Computed values

Task: estimate the SCAN result for zirconium disulphide (Pca2_1) (remark: doubtful: it includes the strain energy of another functional's geometry).
Answer: energy relative to the Fm-3m phase -197.7 meV per atom